{"formula": "RbAg3Br6", "sg": "P1, No. 1", "xc": "r²SCAN+rVV10", "ρ × λ (worst axis) [×10⁻¹⁶ Ω m²]": 595}
{"formula": "HoHg3", "sg": "P63/mmc", "xc": "r²SCAN", "ρ × λ (worst axis) [×10⁻¹⁶ Ω m²]": 14.9}
{"formula": "Mn5Ru6Si", "sg": "Immm", "xc": "r²SCAN", "ρ × λ (worst axis) [×10⁻¹⁶ Ω m²]": 32.4}
{"formula": "VIrPd2", "sg": "Amm2, No. 38", "xc": "r²SCAN", "ρ × λ (worst axis) [×10⁻¹⁶ Ω m²]": 26.9}
{"formula": "La3Ni7Cu2", "sg": "R-3m, No. 166", "xc": "r²SCAN", "ρ × λ (worst axis) [×10⁻¹⁶ Ω m²]": 23.2}
{"formula": "Li5ThO5", "sg": "C2/m, No. 12", "xc": "r²SCAN", "ρ × λ (worst axis) [×10⁻¹⁶ Ω m²]": 185, "degree of transport spin polarisation [%]": -100}
{"formula": "W2FePt", "sg": "I4/mmm, No. 139", "xc": "r²SCAN", "ρ × λ (worst axis) [×10⁻¹⁶ Ω m²]": 22.5}
{"formula": "Nb2Mo", "sg": "I4/mmm, No. 139", "xc": "r²SCAN", "ρ × λ (worst axis) [×10⁻¹⁶ Ω m²]": 8.75}